Calculated properties

We ran rev-vdW-DF2 on AgAuBr2Cl2 (space group C2/c) and found that its volume is 26 Å3/atom.
We ran r2SCAN on PdTeS (space group Pc) and found that its density is 6.05 g cm⁻³, its decomposition energy ΔEd (compound minus competing phases) is 36 meV/atom and its cohesive energy is 3.41 eV/atom.
When UAu2Bi7 (space group P4/nmm) is calculated with r2SCAN, the density is 11.47 g cm⁻³, the decomposition energy ΔEd (compound minus competing phases) is 80 meV/atom, the cohesive energy is 2.89 eV/atom and the DOS at the Fermi level is 0.33 per eV per atom.
When NiPuCl6 (space group R-3) is calculated with r2SCAN+U, the rigidity modulus is 18.1 GPa and the Young's modulus is 43.9 GPa.
When Mg2ZnP2 (space group P3m1) is calculated with LAK, the calculated band-gap energy is 1.8 eV.
We ran HSE06 on KPtSb (space group P2_13) and found that its calculated band-gap energy is 0.0 eV.
When SrPo (space group Fm-3m) is calculated with PBE, the enthalpy of formation is -1.5 eV/atom.
We ran r2SCAN on K3Fe4S8 (space group C2) and found that its net magnetization is 0.0 Bohr magnetons per atom.
When NaSn2As2 (space group R-3m) is calculated with r2SCAN+rVV10, the density is 5.35 g cm⁻³, the decomposition energy ΔEd (compound minus competing phases) is -24 meV/atom, the cohesive energy is 3.16 eV/atom and the DOS at the Fermi level is 0.30 per eV per atom.
When Sr2MgMn3Sb4 (space group C2) is calculated with r2SCAN, the net magnetization is 0.0 Bohr magnetons per atom.
We ran HSE06 on CsC2N3 (space group P-62m) and found that its calculated direct gap Eg^dir is 4.10 eV.
We ran r2SCAN+rVV10 on (H3O)AlF4 (space group C2/m) and found that its density is 2.41 g cm⁻³, its decomposition energy ΔEd (compound minus competing phases) is 13 meV/atom and its cohesive energy is 4.39 eV/atom.
We ran r2SCAN on Li5Mn3N4 (space group P-42m) and found that its largest local moment is 3.17 Bohr magnetons, its saturation magnetization is 0.00 T and its absolute value of the spin polarization at EF is 0.0 %.
When vaesite (NiS2) is calculated with r2SCAN+rVV10, the enthalpy of formation is -0.5 eV/atom. Experimentally, NiS2 (Pa-3) has a formation enthalpy of -0.454 eV/atom (298 K).
When Ni3V2S6 (space group C2/m) is calculated with r2SCAN, the calculated band-gap energy is 0.0 eV.
When Eu2FeN2H2 (space group I4/mmm) is calculated with r2SCAN, the volume is 12 Å3/atom.
We ran PBE on Pr5Fe2B6 (space group R-3m) and found that its density is 6.75 g cm⁻³, its decomposition energy ΔEd (compound minus competing phases) is 0 meV/atom and its DOS at the Fermi level is 0.61 per eV per atom.
We ran HSE06+D3 on Bi2ZnTiO6 (space group Amm2) and found that its enthalpy of formation is -1.8 eV/atom.
When Li2ZnO2 (space group Pc) is calculated with r2SCAN, the density is 3.96 g cm⁻³ and the cohesive energy is 3.87 eV/atom.
We ran r2SCAN on CuNiCl4 (space group I-4) and found that its volume is 25 Å3/atom.
We ran r2SCAN on ullmannite-type BiIrS and found that its volume is 20 Å3/atom.
We ran r2SCAN on Li2SrEuF6 (space group Fm-3m) and found that its net magnetization is 0.7 Bohr magnetons per atom.
When BaCrF4 (space group C2/m) is calculated with r2SCAN+U, the enthalpy of formation is -3.4 eV/atom.
When Ba2LaBiO6 (space group Fm-3m) is calculated with PBEsol, the net magnetization is 0.0 Bohr magnetons per atom.